{"formula": "underdense amorphous InGaZnO4 of density 5.24 g/cm³", "case": "Ga atom (bonded to 4 O at 1.83 to 1.86 Å), melt-quench model no. 7, without defects", "xc": "r²SCAN with semicore states", "remark": "such values missed their lab check; a learned potential made the glass", "⁷¹Ga quadrupole coupling constant (C_Q) [MHz]": 14.4}